{"compound": "free pair of neutral iodine and thallium atoms", "system": "lowest-energy state found, ratio of the interatomic potential to the unscreened nuclear repulsion", "method": "scalar-relativistic r²SCAN", "remark": "not checked against measurements; lacks spin-orbit coupling, which matters here", "screening function (2 Å apart)": 0.000114, "screening function (2.2 Å apart)": -2.14e-05, "screening function (2.4 Å apart)": -9.91e-05}
{"compound": "freestanding HfO₂ membrane with (011) faces and 3 cation layers, derived from the monoclinic P21/c polymorph", "system": "pristine surface", "method": "one-shot HSE06 on r²SCAN+rVV10 orbitals and geometries", "remark": "not checked against measurements", "surface energy (mean of both faces) [J/m²]": 1.71, "energy relative to the bulk monoclinic (P21/c) phase [meV per cation]": 1323.2}
{"compound": "Al atom inserted into amorphous MgAl₂O₄", "system": "+1 charge state, Fermi level at the middle of the gap, averaged over supercells using the most stable site in each", "method": "HSE06 on r²SCAN geometries", "remark": "not checked against measurements; a learned potential made the glass", "solution energy (against a free Al atom) [eV]": -2.94}
{"compound": "bare α-Al2O3(0001)", "system": "reaction InMe3 → InMe2* + Me* (dissociative adsorption), cell area 1.37 nm²", "method": "RPBE//r²SCAN+rVV10", "remark": "not checked against measurements; other bonds change too", "reaction energy (from the separated reactants to the product) [eV]": -1.30}
{"compound": "free pair of neutral cobalt and tin atoms", "system": "lowest-energy electronic solution found", "method": "scalar-relativistic r²SCAN", "highest occupied orbital energy (1.3 Å apart) [eV]": -3.84, "highest occupied orbital energy (1.4 Å apart) [eV]": -4.09, "highest occupied orbital energy (1.5 Å apart) [eV]": -3.95, "highest occupied orbital energy (1.6 Å apart) [eV]": -4.36, "highest occupied orbital energy (1.8 Å apart) [eV]": -4.68, "highest occupied orbital energy (2 Å apart) [eV]": -4.80}
{"compound": "bare (110) face of molybdenum", "system": "(diisopropylamino)silane adsorbed on a full inhibitor layer of aniline (bound by aniline → C6H6N* + ½ H2; 2.6 per nm²), lateral cell area 1.54 nm², under 10 Pa of gas", "method": "transition-state theory on r²SCAN+rVV10", "remark": "not checked against measurements; with estimated vibrations", "log10 of the equilibrium fractional coverage by the intact molecule, ignoring reactions (250 °C)": -8.7}
{"compound": "second activated complex in the rupture of the Si–N bond of Si(NHSiH₃)(OH)₂–NHSiH₃ (a cluster mimicking silicon nitride) by OH⁻ in aqueous medium", "system": "3 further explicit waters, etchant at 1 mol/L, associative path; at this point: H transfer", "method": "B3LYP-D4/C-PCM", "Si-N distance (bond to the leaving group) [Å]": 1.951, "magnitude of the imaginary frequency [cm-1]": 1079}
{"compound": "amorphous Ga-Zn-O with Ga:Zn = 1:5", "system": "O atom (bonded to 1 Ga and 2 Zn; 3.55 Å from the defect) at an O vacancy holding two H (charge 0; as two H on metals; the missing O was bonded to 2 Ga and 1 Zn; nearest metals Ga at 1.7 Å, Zn at 1.9 Å, Ga at 2.9 Å, Zn at 3.4 Å and Zn at 3.6 Å)", "method": "HSE06 on r²SCAN geometries", "remark": "such values missed their lab check; a learned potential made the glass; includes a lasting rearrangement of the glass", "quadrupole coupling C_Q of ¹⁷O [MHz]": 4.41}